Calculated properties

## cubic WGe2Ru in Fm-3m
PBEsol results
V/N: 14.3 Å³ per atom

## rhombohedral ZnSiN2 (zinc silicon nitride) in R3m
PBEsol results
V/N: 10.4 Å³ per atom